Simulation summary

Formula; Case; Functional; Remark; Result
clean AlN(10-10) surface; "Al atom (in C4H10Al; bonded to 2 C, and to 2 N of the surface) of reacted AlEt3 (split into C4H10Al (on Al and N) and C2H5 (on Al)), coverage 1.08 per nm²"; r²SCAN ΔSCF on r²SCAN+rVV10 geometries; "not checked against measurements; other products may be lower"; "binding-energy shift of the Al 2p3/2 photoelectron peak relative to the Al site with 3 Al–C bonds in the gas-phase AlEt3 precursor -0.44 eV; initial-state part of the Al 2p3/2 shift (relative to Al bonded to 3 C in gaseous AlEt3) 1.10 eV; final-state (screening) part of the Al 2p3/2 shift (relative to Al bonded to 3 C in gaseous AlEt3) -1.54 eV"
pristine (010) facet of Pnma NiSi (smallest lattice constant b); Al atom (bonded to C and 2 Cl, and to Si of the surface) of intact adsorbed AlMeCl2, coverage 0.89 per nm²; RPBE ΔSCF on r²SCAN+rVV10 geometries; "not checked against measurements; the thin slab distorts; the surface is metastable, as it has a lower form; at best metastable, as a reacted form is lower"; core-level Al 2p3/2 binding-energy shift (relative to Al bonded to C and 2 Cl in gaseous AlMeCl2, after adding the adsorbate-free surface's work function) -3.31 eV
pristine surface of amorphous Al2O3; "surface Al atom (bonded to 5 O; 3.0 Å below the adsorbate-free surface's top heavy atom) beside reacted ZnEt2 (split into C2H5Zn (on O) and C2H5 (on Al)), coverage 0.90 per nm²"; HSE06 ΔSCF on r²SCAN+rVV10 geometries; "its lab check passed, but had no case like this; one small patch, and a learned potential made the glass; other products may be lower"; ΔE_B(Al 2p3/2) relative to the substrate line 0.03 eV
silicon (100) surface (2×1) whose dimers each carry one hydrogen atom and one OH group, with all the groups on the same side of the row; Al atom (bonded to 3 N, and to O of the surface) of intact adsorbed Al(NMe2)3, coverage 0.85 per nm²; r²SCAN ΔSCF on r²SCAN+rVV10 geometries; "not checked against measurements; the surface is metastable, as it has a lower form; at best metastable, as a reacted form is lower"; "core-level Al 2p3/2 binding-energy shift (relative to Al bonded to 3 N in gaseous Al(NMe2)3) -1.19 eV; initial-state part of the Al 2p3/2 shift (relative to Al bonded to 3 N in gaseous Al(NMe2)3) -0.09 eV; final-state (screening) part of the Al 2p3/2 shift (relative to Al bonded to 3 N in gaseous Al(NMe2)3) -1.10 eV"
clean NiAl(110) surface; "surface Al atom (bonded to 6 Ni and 4 Al, and to Cl and W of the adsorbate; 0.1 Å above the adsorbate-free surface's top heavy atom) beside intact adsorbed WCl6, coverage 1.08 per nm²"; PBEsol ΔSCF on r²SCAN+rVV10 geometries; "its lab check passed, but had no case like this; partly dissociated, with a bond stretched by over 18%; may be in another magnetic state; at best metastable, as a reacted form is lower"; ΔE_B(Al 2p3/2) relative to the substrate line 0.37 eV
clean Al(111); "Al atom (in C4H10AlO; bonded to O and C, and to 2 Al of the surface) of the adsorbed product of the step AlMe2(OiPr) → AlMe(OiPr)* + Me*, coverage 0.91 per nm²"; PBEsol ΔSCF on r²SCAN+rVV10 geometries; "not checked against measurements; the product may have lower forms"; core-level Al 2p3/2 binding-energy shift (relative to Al bonded to O and 2 C in gaseous AlMe2(OiPr), after adding the adsorbate-free surface's work function) -2.26 eV
TiN(111), with a full layer of NH in the places of the next N; Al atom (bonded to 3 C, and to N of the surface) of intact adsorbed AlMe3, coverage 1.08 per nm²; RPBE ΔSCF on r²SCAN+rVV10 geometries; "not checked against measurements; an idealized termination; the hole is probably overscreened in this small cell"; core-level Al 2p3/2 binding-energy shift (relative to Al bonded to 3 C in gaseous AlMe3, after adding the adsorbate-free surface's work function) -4.28 eV
non-crystalline HfO2 carrying 6.7 fluorine atoms per nm² of surface; Al atom (bonded to 3 C, and to O of the surface) of intact adsorbed AlEt3, coverage 0.84 per nm²; HSE06 ΔSCF on r²SCAN+rVV10 geometries; "not checked against measurements; one small patch, and a learned potential made the glass; the surface is metastable, as it has a lower form"; binding-energy shift of the Al 2p3/2 photoelectron peak relative to the Al site with 3 Al–C bonds in the gas-phase AlEt3 precursor -0.82 eV